I-42d ZnSnAs2(110) on C2/m BiSe2(100) | r2SCAN+rVV10 | work of separation per unit area 0.932 J/m^2 | shortest nearest-neighbor distance across the interface 2.44 Å | dipole-induced potential shift at the interface -0.654 eV